Computed values

Formula  Space group  Case  Theory  Average volume per atom [Å³ per atom]
ScIrGa2  #63  +1.5% uniaxial deformation along [010]  r2SCAN meta-GGA  16.8